Computed values

| Compound | System | Functional | Remark | Log10 of the forward rate constant in s⁻¹ (200 °C) | Log10 of the forward rate constant in s⁻¹ (300 °C) | Log10 of the forward rate constant in s⁻¹ (400 °C) | Log10 of the backward rate constant in s⁻¹ (300 °C, per site at unit coverages) |
|---|---|---|---|---|---|---|---|
| surface reaction cyclo[CH₂CH₂CH₂CHCHCH](ads) → chd(ads) + H(ads) on Ir(100) | chd: 1,3-cyclohexadiene | harmonic transition-state theory on optB88-vdW//rev-vdW-DF2 | the same calculation in rev-vdW-DF2 missed its lab check on barriers | 9.1 | 9.9 | 10.4 | 4.5 |